Calculations on Mg2CdHg2S2Te3 (Cm, No. 8) with r²SCAN (remark: doubtful: it includes the strain energy of another functional's geometry) yield an E_mix (ref. Cd3Hg2S2Te3 and Mg3Hg2S2Te3, both Cm) of -2.675 meV per atom.

Calculations on a neutral Ti vacancy in ThTiB4 (Cmmm) (24-atom cell, from the pure elements) with r2SCAN+SOC (remark: doubtful: it includes the strain energy of another functional's geometry) yield a formation energy of 4.02 eV.

Calculations on a sheet of Sb2Se2Te (R3m) (2 layers) with PBE+D3(BJ) yield a cleavage energy of 0.48 J/m2.

Calculations on a neutral S vacancy in WSSe (P-3m1) (under +1.5% of biaxial strain in the (0001) plane (on the ordered crystal's own axes), 24-atom cell, from the pure elements) with PBE+D3(BJ) yield a formation energy of 3.84 eV.

As measured, undoped BaZrO3 (cubic perovskite, Pm-3m) has a band gap of 5.33 eV. Calculations on a neutral interstitial Li atom (Li_i) in cubic BaZrO3 (40-atom host supercell) with GGA-PBE yield a computed max. energy gap near EF of 3.225 eV and a computed electronic gap between occupied and empty levels of 0.000 eV.

With RPBE, we obtain for PtSTe (P3m1, No. 156) a D(E) averaged from about 0.2 eV below to about 0.2 eV above EF of 0.259 states/eV per atom and a mean magnitude of the group velocity on the Fermi surface of 4.387 10⁵ m/s.

Calculations on a neutral Sn vacancy in Zn2SnGeO6 (R3) (40-atom cell, from the pure elements) with MACE-MPA-0 (machine-learned potential) yield a formation energy of 8.28 eV.

Calculations on Fe at the Ti position (Fe_Ti) in ZrTiS4 (Pmmn, No. 59) (1 out of 4) with GGA-PBE yield an a-axis length of 3.541 Å, a lattice parameter b of 4.988 Å, a length of lattice vector c of 17.17 Å, an average of the 6 shortest interatomic distances from the doping site of 2.402 Å and a ΔV/V (per-atom volumes) of -0.917 %.

Calculations on a (0 0 1)-oriented WGe2 surface (I4/mmm, No. 139) (16.6 Å slab) with MS2 yield a vacuum work function of 4.66 eV.

Calculations on a (11-20)-oriented NiMoP2 surface (P6_3/mmc, No. 194) (5.0 Å slab) with GGA-PBEsol yield a mean nearest-neighbor separation of 2.249 Å, a distance between the top and bottom atomic planes of the slab of 3.486 Å and a minimum interatomic distance of 2.098 Å.

With GGA-PBEsol, we obtain for a (0 1 0)-oriented Sr2CN2Cl2 surface (C2/m, No. 12) (10.6 Å slab) a valence band maximum below the vacuum level of 4.73 eV.

With AM05, we obtain for Cl at the P position (Cl_P) in ThCr2Si2-type LaCo2P2 (I4/mmm, No. 139) (with 25% chlorine) a D(E) averaged from about 0.4 eV below to about 0.4 eV above EF of 0.885 states/eV per atom.